| compound | system | theory | calculated minimum direct band gap [eV] | experiment |
|---|---|---|---|---|
| wurtzite CSi | started as wurtzite | PBE+D3(BJ) | 3.933 | CSi (3C, F-43m): smallest direct gap = 6.0 eV (298 K) |